Calculations on Al2As3B (space group I-4m2) (+1.5% biaxial strain in the (001) plane, other dimensions held) with SCAN+rVV10 yield a computed direct gap E_g,dir of 1.089 eV.
Calculations on InLaO3 (space group P6_3/mmc) with vdW-DF3-opt1 yield a computed direct gap E_g,dir of 2.394 eV.
Calculations on InAl3Sb4 (space group P3m1) (+2% biaxial strain in the (11-20) plane) with r2SCAN+D3(BJ) yield a computed direct gap E_g,dir of 0.890 eV.
Calculations on ZrRhSb (space group F-43m) (+1.5% biaxial strain in the (110) plane) with SCAN+rVV10 yield a computed direct gap E_g,dir of 2.105 eV.